With r2SCAN+rVV10, we obtain for Ga2RhC4O4Cl7 (P-1) an electrons per atom (filled shells, C 2p) of 2.0, a band centre from the valence band top (filled shells, C 2p) of -6.35 eV, an electrons per atom (filled shells, O 2p) of 4.3, a band centre from the valence band top (filled shells, O 2p) of -6.68 eV, an electrons per atom (filled shells, Cl 3p) of 5.4 and a band centre from the valence band top (filled shells, Cl 3p) of -2.06 eV. Calculations on RbNa3Ag2Sb2 (Pm) with r2SCAN+rVV10 yield an electrons per atom (filled shells, Sb 5p) of 4.5 and a band centre from the valence band top (filled shells, Sb 5p) of -1.16 eV.